compound, space group, case, theory, surface formation energy [J/m^2]
Ca3Ta2O8, I41/a, (211) surface, r²SCAN, 0.8
AlOScY2(111) slab, "P4/mmm, No. 123", -, r²SCAN, 1.2
AgBi5Te2(10-17) slab, "R3m, No. 160", -, r²SCAN+rVV10, 0.5
Ba3O12Ru4(211) slab, "Im-3m, No. 229", -, r²SCAN, 1.0